Q: What does DFT-r2SCAN give for Sr3Al2Ge2 (Immm, No. 71)?
A: The 1D u_rms(Sr) at 0 K is 0.045 Å, the 1D u_rms(Al) at 0 K is 0.056 Å and the 1D u_rms(Ge) at 0 K is 0.046 Å.

Q: What does r2SCAN+rVV10 give for tantalum trisulfide (TaS3) (C2/m, No. 12)?
A: The 1D u_rms(Ta) at 0 K is 0.030 Å and the 1D u_rms(S) at 0 K is 0.048 Å.

Q: What does r2SCAN+U+rVV10 give for NiSO4 (P21/m)?
A: The 1D u_rms(Ni) at 0 K is 0.044 Å, the 1D u_rms(S) at 0 K is 0.041 Å and the 1D u_rms(O) at 0 K is 0.058 Å.

Task: estimate the DFT-r2SCAN result for CaRh2P2 (I4/mmm, No. 139).
Answer: 1D u_rms(Ca) at 0 K 0.047 Å, 1D u_rms(Rh) at 0 K 0.035 Å and 1D u_rms(P) at 0 K 0.046 Å

Q: What does r2SCAN+rVV10 give for Ba2Cd2Sb3 (C2/m, No. 12)?
A: The 1D u_rms(Ba) at 0 K is 0.041 Å, the 1D u_rms(Cd) at 0 K is 0.046 Å and the 1D u_rms(Sb) at 0 K is 0.041 Å.

Task: estimate the DFT-r2SCAN result for FeV2Se4 (Cm, No. 8).
Answer: 1D u_rms(Fe) at 0 K 0.049 Å, 1D u_rms(V) at 0 K 0.045 Å and 1D u_rms(Se) at 0 K 0.040 Å

Q: What does r2SCAN+U give for Ca2MoO4 (Pbca, No. 61)?
A: The 1D u_rms(Ca) at 0 K is 0.048 Å, the 1D u_rms(Mo) at 0 K is 0.031 Å and the 1D u_rms(O) at 0 K is 0.058 Å.

Q: What does DFT-r2SCAN give for B1 holmium mononitride?
A: The 1D u_rms(Ho) at 0 K is 0.029 Å and the 1D u_rms(N) at 0 K is 0.055 Å.

Q: What does DFT-r2SCAN give for yttrium dioxymonocyanamide (Y2O2(CN2)) (P-3m1, No. 164)?
A: The 1D u_rms(Y) at 0 K is 0.035 Å, the 1D u_rms(C) at 0 K is 0.057 Å, the 1D u_rms(O) at 0 K is 0.053 Å and the 1D u_rms(N) at 0 K is 0.064 Å.

Task: estimate the DFT-r2SCAN result for AgAlCr4Se8 (F-43m).
Answer: 1D u_rms(Ag) at 0 K 0.044 Å, 1D u_rms(Al) at 0 K 0.051 Å, 1D u_rms(Cr) at 0 K 0.043 Å and 1D u_rms(Se) at 0 K 0.040 Å

Task: estimate the DFT-r2SCAN result for β-Y2NCl3.
Answer: 1D u_rms(Y) at 0 K 0.039 Å, 1D u_rms(N) at 0 K 0.056 Å and 1D u_rms(Cl) at 0 K 0.055 Å

Task: estimate the DFT-r2SCAN result for Cu2MgIn2S5 (Cm, No. 8).
Answer: 1D u_rms(Cu) at 0 K 0.056 Å, 1D u_rms(Mg) at 0 K 0.060 Å, 1D u_rms(In) at 0 K 0.041 Å and 1D u_rms(S) at 0 K 0.052 Å

Task: estimate the DFT-r2SCAN result for clinoenstatite-type magnesium metagermanate.
Answer: 1D u_rms(Mg) at 0 K 0.050 Å, 1D u_rms(Ge) at 0 K 0.034 Å and 1D u_rms(O) at 0 K 0.053 Å

Q: What does DFT-r2SCAN give for Na3Ca2BiO6 (Fddd, No. 70)?
A: The 1D u_rms(Na) at 0 K is 0.065 Å, the 1D u_rms(Ca) at 0 K is 0.045 Å, the 1D u_rms(Bi) at 0 K is 0.027 Å and the 1D u_rms(O) at 0 K is 0.057 Å.

Task: estimate the r2SCAN+rVV10 result for PbThI6 (P-31c, No. 163).
Answer: 1D u_rms(Pb) at 0 K 0.044 Å, 1D u_rms(Th) at 0 K 0.037 Å and 1D u_rms(I) at 0 K 0.052 Å

Task: estimate the DFT-r2SCAN result for Sn3W(PO4)6 (R3, No. 146).
Answer: 1D u_rms(Sn) at 0 K 0.031 Å, 1D u_rms(W) at 0 K 0.027 Å, 1D u_rms(P) at 0 K 0.039 Å and 1D u_rms(O) at 0 K 0.061 Å